Simulation summary

- vanadium aluminum nitride V$_2$AlN [P6$_3$/mmc, No. 194], (11$\bar{2}$0) slab, t$_{film}$ = 7.1 Å: DFT-PBEsol surface energy 2.6 J/m2